Computed values

When the 5-cation-layer rutile (P42/mnm) TiO2(100) slab in vacuum (bare surfaces) is calculated with HSE06 on r2SCAN+rVV10 geometries (remark: not checked against measurements; these methods wrongly put other TiO2 phases below rutile), the relative energy with respect to the bulk rutile phase (P42/mnm) is 270.1 meV per cation.